DFT results

crystal; symmetry; system; functional; remark; result
Ge2PbSnY2; Pmmn; (001) surface, slab: large; the study of adsorption in HSE06 (starting from r2SCAN's structures); -; adsorption energy of O by HSE06 1.22 eV
MgNiTi3SnO10; P2/m; (011) surface, slab: large; the study of adsorption in HSE06 (starting from r2SCAN's structures); -; adsorption energy of O by HSE06 3.13 eV
Ag2GeHgSe4; I-4; (110) surface; the study of adsorption in HSE06 (starting from r2SCAN+rVV10's structures); -; "adsorption energy of O by HSE06 2.20 eV; adsorption energy of S by HSE06 0.63 eV; adsorption energy of O less that of S by HSE06 1.57 eV"
As4Ga2SiZn; I-42m; (102) surface; the study of adsorption in HSE06 (starting from r2SCAN's structures); -; "adsorption energy of O by HSE06 0.49 eV; adsorption energy of S by HSE06 -0.10 eV; adsorption energy of O less that of S by HSE06 0.59 eV"
NaHf3TaC3S2; R3m; (0001) surface; the study of adsorption in HSE06 (starting from r2SCAN's structures); on one of two sides that nearly tie; adsorption energy of O by HSE06 1.75 eV
Ta16CuGe4C8Se8; R3m; (0001) surface; the study of adsorption in HSE06 (starting from r2SCAN's structures); on one of two sides that nearly tie; adsorption energy of O by HSE06 2.92 eV
Sc5SiSb4; Cmcm; (010) surface; the study of adsorption in HSE06 (starting from r2SCAN's structures); on one of two sides that nearly tie; adsorption energy of O by HSE06 -0.25 eV
C3Y2; I-43d; (110) surface; the study of adsorption in HSE06 (starting from r2SCAN's structures); -; adsorption energy of O by HSE06 -2.85 eV